Calculated properties

At the r2SCAN meta-GGA level, VK2Cl3F [Immm] (magnetic moments reversed on every other (110) plane) shows a mean atomic volume of 23.3 Å³ per atom.